{"formula": "perovskite SrTiO3 with 1 Zn for Ti and 2 Ta for Ti in 8 formula units", "case": "lowest arrangement found, stress-free, space group P1, pseudocubic axes a ≤ b ≤ c", "xc": "r²SCAN+rVV10", "remark": "not checked against measurements; its symmetry isn't settled; omits the quantum motion that keeps real SrTiO3 non-polar; includes local shifts around the defects", "mean polar displacement Δ_Ti along a [Å]": 0.001, "mean Ti polar displacement along the b axis [Å]": 0.000, "mean Ti polar displacement ⟨u_c⟩ [Å]": 0.086}
{"formula": "anatase TiO2:Nd,F (1 Nd replacing Ti, 1 F replacing O, 8-formula-unit cell)", "case": "energetically most favorable arrangement found, no external stress, Cm space group, axes of the anatase parent cell with a ≤ b", "xc": "r²SCAN+rVV10", "remark": "not checked against measurements; its symmetry isn't settled; includes local shifts around the defects", "mean polar displacement Δ_Ti along a [Å]": 0.028, "mean Ti polar displacement along the b axis [Å]": 0.000, "mean Ti polar displacement ⟨u_c⟩ [Å]": 0.064}
{"formula": "(110)-oriented SrTiO3/CaHfO3 perovskite superlattice", "case": "1 and 1 cation planes in turn, stress-free, space group Ccc2, pseudocubic axes a ≤ b", "xc": "r²SCAN+rVV10", "remark": "not checked against measurements; omits the quantum motion that keeps real SrTiO3 non-polar", "mean polar displacement Δ_Ti along a [Å]": 0.000, "mean Ti polar displacement along the b axis [Å]": 0.000, "mean Ti polar displacement ⟨u_c⟩ [Å]": 0.217}
{"formula": "anatase TiO2:Be,F (1 Be replacing Ti, 2 F replacing O, 16-formula-unit cell)", "case": "stress-free P1 structure, lowest-energy arrangement identified, parent anatase axes, a ≤ b", "xc": "r²SCAN+rVV10", "remark": "not checked against measurements; includes local shifts around the defects", "mean polar displacement Δ_Ti along a [Å]": 0.002, "mean Ti polar displacement along the b axis [Å]": 0.010, "mean Ti polar displacement ⟨u_c⟩ [Å]": 0.010}
{"formula": "rutile TiO2 supercell (8 formula units) with 1 Gd and 1 Ta substituting for Ti atoms", "case": "lowest-energy configuration found, relaxed to zero stress, space group Cm, parent rutile axes with a ≤ b", "xc": "PBEsol", "remark": "not checked against measurements; its symmetry isn't settled; undoped rutile TiO2 comes out much too soft; includes local shifts around the defects", "mean polar displacement Δ_Ti along a [Å]": 0.046, "mean Ti polar displacement along the b axis [Å]": 0.046, "mean Ti polar displacement ⟨u_c⟩ [Å]": 0.020}
{"formula": "perovskite-type SrTiO3 in which hafnium replaces 2 of the titanium atoms in 8 formula units", "case": "a single unstressed quasirandom cell of Cc symmetry, pseudocubic lattice parameters a ≤ b ≤ c", "xc": "PBEsol", "remark": "not checked against measurements; functionals give different space groups; omits the quantum motion that keeps real SrTiO3 non-polar; includes local shifts around the defects", "mean polar displacement Δ_Ti along a [Å]": 0.033, "mean Ti polar displacement along the b axis [Å]": 0.033, "mean Ti polar displacement ⟨u_c⟩ [Å]": 0.124}
{"formula": "H-doped perovskite CaTiO3 (2 interstitial H, 1 Ca-site vacancy in 8 formula units)", "case": "zero-stress geometry in P1, lowest-energy atomic arrangement found, axes chosen so that a_pc ≤ b_pc ≤ c_pc", "xc": "PBEsol", "remark": "not checked against measurements; includes local shifts around the defects", "mean polar displacement Δ_Ti along a [Å]": 0.039, "mean Ti polar displacement along the b axis [Å]": 0.031, "mean Ti polar displacement ⟨u_c⟩ [Å]": 0.101}
{"formula": "rutile-structured TiO2", "case": "(110) film strained 25% of the way to the lattice of RuO2, space group Cmm2, the ideal rutile cell's axes a ≤ b", "xc": "PBEsol", "remark": "not checked against measurements; functionals disagree on whether it's polar; its symmetry isn't settled; undoped rutile TiO2 comes out much too soft", "mean polar displacement Δ_Ti along a [Å]": 0.000, "mean Ti polar displacement along the b axis [Å]": 0.000, "mean Ti polar displacement ⟨u_c⟩ [Å]": 0.061}
{"formula": "Ruddlesden-Popper Sr2TiO4 with 1 La_Sr + 1 Sc_Ti in a supercell of 4 formula units", "case": "lowest arrangement found, stress-free, space group P1, the ideal Ruddlesden-Popper cell's axes a ≤ b", "xc": "PBEsol", "remark": "not checked against measurements; includes local shifts around the defects", "mean polar displacement Δ_Ti along a [Å]": 0.003, "mean Ti polar displacement along the b axis [Å]": 0.014, "mean Ti polar displacement ⟨u_c⟩ [Å]": 0.027}
{"formula": "anatase TiO2 with 2 Er for Ti and 1 O vacancy in 8 formula units", "case": "lowest arrangement found, stress-free, space group P1, the ideal anatase cell's axes a ≤ b", "xc": "PBEsol", "remark": "not checked against measurements; the anatase cell is probably only metastable; the anatase cell is partly reconstructed; an anion lies between two sites, so this means little; includes local shifts around the defects", "mean polar displacement Δ_Ti along a [Å]": 0.043, "mean Ti polar displacement along the b axis [Å]": 0.001, "mean Ti polar displacement ⟨u_c⟩ [Å]": 0.056, "ionic polarization calculated from formal charges [μC/cm²]": 13.8}
{"formula": "rutile TiO2 with 4 interstitial H and 1 Ti vacancy in 16 formula units", "case": "lowest arrangement found, stress-free, space group Cm, the ideal rutile cell's axes a ≤ b", "xc": "PBEsol", "remark": "not checked against measurements; functionals disagree on whether it's polar; undoped rutile TiO2 comes out much too soft; includes local shifts around the defects", "mean polar displacement Δ_Ti along a [Å]": 0.001, "mean Ti polar displacement along the b axis [Å]": 0.001, "mean Ti polar displacement ⟨u_c⟩ [Å]": 0.009}
{"formula": "(110)-oriented SrTiO3/BaZrO3 perovskite superlattice", "case": "2/2 periodicity in cation planes, mechanically free, P2 space group, pseudocubic axes chosen so that a ≤ b", "xc": "LDA", "remark": "not checked against measurements; omits the quantum motion that keeps real SrTiO3 non-polar", "mean polar displacement Δ_Ti along a [Å]": 0.000, "mean Ti polar displacement along the b axis [Å]": 0.000, "mean Ti polar displacement ⟨u_c⟩ [Å]": 0.175}
{"formula": "rutile TiO2/GeO2 (100) superlattice", "case": "2 and 2 cation planes in turn, stress-free, space group Pmn21, the ideal rutile cell's axes", "xc": "LDA", "remark": "not checked against measurements; undoped rutile TiO2 comes out much too soft", "mean polar displacement Δ_Ti along a [Å]": 0.000, "mean Ti polar displacement along the b axis [Å]": 0.032, "mean Ti polar displacement ⟨u_c⟩ [Å]": 0.000, "ionic polarization calculated from formal charges [μC/cm²]": 5.6}
{"formula": "perovskite-type SrTiO3 in which calcium replaces 4 of the strontium atoms in 8 formula units", "case": "single SQS, (110) film under 0% biaxial strain, space group Pm, pseudocubic axes a ≤ b", "xc": "r²SCAN+rVV10", "remark": "not checked against measurements; the perovskite cell's tilts and polarity may come from its cation order; for one orientation of the dopants; omits the quantum motion that keeps real SrTiO3 non-polar; includes local shifts around the defects", "mean polar displacement Δ_Ti along a [Å]": 0.002, "mean Ti polar displacement along the b axis [Å]": 0.147, "mean Ti polar displacement ⟨u_c⟩ [Å]": 0.000}
{"formula": "perovskite BaTiO3 with 2 Sn for Ti in 8 formula units", "case": "one quasi-random cell, stress-free, space group Cm, pseudocubic axes a ≤ b ≤ c", "xc": "PBEsol", "remark": "not checked against measurements; includes local shifts around the defects", "mean polar displacement Δ_Ti along a [Å]": 0.068, "mean Ti polar displacement along the b axis [Å]": 0.068, "mean Ti polar displacement ⟨u_c⟩ [Å]": 0.151}
{"formula": "Sr-site co-substituted SrTiO3 perovskite (1 La + 1 Li, 8-f.u. cell)", "case": "lowest arrangement found, stress-free, space group Amm2, pseudocubic axes a ≤ b ≤ c", "xc": "PBEsol", "remark": "not checked against measurements; omits the quantum motion that keeps real SrTiO3 non-polar; includes local shifts around the defects", "mean polar displacement Δ_Ti along a [Å]": 0.000, "mean Ti polar displacement along the b axis [Å]": 0.098, "mean Ti polar displacement ⟨u_c⟩ [Å]": 0.098}
{"formula": "H-doped perovskite SrTiO3 (2 interstitial H, 1 Sr-site vacancy in 4 formula units)", "case": "minimum-energy configuration among those sampled, fully optimized, Cm symmetry, a ≤ b ≤ c in pseudocubic notation", "xc": "PBEsol", "remark": "not checked against measurements; omits the quantum motion that keeps real SrTiO3 non-polar; includes local shifts around the defects", "mean polar displacement Δ_Ti along a [Å]": 0.153, "mean Ti polar displacement along the b axis [Å]": 0.077, "mean Ti polar displacement ⟨u_c⟩ [Å]": 0.000}
{"formula": "rutile cell of 8 TiO2 formula units with 1 Ti replaced with Sr and 2 H inserted interstitially", "case": "lowest-energy configuration found, relaxed to zero stress, space group Cm, parent rutile axes with a ≤ b", "xc": "LDA", "remark": "not checked against measurements; the rutile cell is partly reconstructed; functionals disagree on how polar it is; one mode may be slightly unstable; undoped rutile TiO2 comes out much too soft; includes local shifts around the defects", "mean polar displacement Δ_Ti along a [Å]": 0.025, "mean Ti polar displacement along the b axis [Å]": 0.018, "mean Ti polar displacement ⟨u_c⟩ [Å]": 0.000, "ionic polarization calculated from formal charges [μC/cm²]": 7.7}
{"formula": "rutile TiO2 with 2 Ti replaced by Ce in a supercell of 8 formula units", "case": "stress-free P1 structure, single quasirandom configuration, undistorted rutile axes chosen so that a ≤ b", "xc": "r²SCAN+rVV10", "remark": "not checked against measurements; the rutile cell is partly reconstructed; undoped rutile TiO2 comes out much too soft; includes local shifts around the defects", "mean polar displacement Δ_Ti along a [Å]": 0.067, "mean Ti polar displacement along the b axis [Å]": 0.053, "mean Ti polar displacement ⟨u_c⟩ [Å]": 0.026}
{"formula": "rutile TiO2 with 2 Sc_Ti and 1 V_O per 8-f.u. cell", "case": "(110) film with in-plane lattice fixed to MoO2, most favorable arrangement found, space group Cm, No. 8, a ≤ b in the ideal rutile frame", "xc": "r²SCAN+rVV10", "remark": "not checked against measurements; for one orientation of the dopants; undoped rutile TiO2 comes out much too soft; includes local shifts around the defects", "mean polar displacement Δ_Ti along a [Å]": 0.062, "mean Ti polar displacement along the b axis [Å]": 0.100, "mean Ti polar displacement ⟨u_c⟩ [Å]": 0.000, "ionic polarization calculated from formal charges [μC/cm²]": 4.0}
{"formula": "8-formula-unit SrTiO3 perovskite supercell with 6 La substituted for Sr and 6 Al for Ti", "case": "one quasi-random cell, stress-free, space group Ama2, pseudocubic axes a ≤ b ≤ c", "xc": "r²SCAN+rVV10", "remark": "not checked against measurements; omits the quantum motion that keeps real SrTiO3 non-polar; includes local shifts around the defects", "mean polar displacement Δ_Ti along a [Å]": 0.000, "mean Ti polar displacement along the b axis [Å]": 0.030, "mean Ti polar displacement ⟨u_c⟩ [Å]": 0.030, "ionic polarization calculated from formal charges [μC/cm²]": 0.2}
{"formula": "anatase cell of 8 TiO2 units with 3 Ga and 3 Ta occupying Ti positions", "case": "one SQS realization, zero-stress geometry, s.g. P1, axes in the parent anatase setting with a ≤ b", "xc": "r²SCAN+rVV10", "remark": "not checked against measurements; includes local shifts around the defects", "mean polar displacement Δ_Ti along a [Å]": 0.042, "mean Ti polar displacement along the b axis [Å]": 0.068, "mean Ti polar displacement ⟨u_c⟩ [Å]": 0.055, "ionic polarization calculated from formal charges [μC/cm²]": 8.1}
{"formula": "perovskite SrTiO3 with 2 Y for Sr and 2 Al for Ti in 8 formula units", "case": "one quasi-random cell, stress-free, space group P1, pseudocubic axes a ≤ b ≤ c", "xc": "r²SCAN+rVV10", "remark": "not checked against measurements; omits the quantum motion that keeps real SrTiO3 non-polar; includes local shifts around the defects", "mean polar displacement Δ_Ti along a [Å]": 0.010, "mean Ti polar displacement along the b axis [Å]": 0.054, "mean Ti polar displacement ⟨u_c⟩ [Å]": 0.029}
{"formula": "rutile TiO2 supercell (8 formula units) with 1 Er and 1 Ta substituting for Ti atoms", "case": "lowest-energy configuration found, relaxed to zero stress, space group Cm, parent rutile axes with a ≤ b", "xc": "PBEsol", "remark": "not checked against measurements; undoped rutile TiO2 comes out much too soft; includes local shifts around the defects", "mean polar displacement Δ_Ti along a [Å]": 0.034, "mean Ti polar displacement along the b axis [Å]": 0.034, "mean Ti polar displacement ⟨u_c⟩ [Å]": 0.008}